Q: What does r2SCAN meta-GGA give for copper metavanadate(101) surface (space group No. 2)?
A: The surface energy is 0.44 J/m2.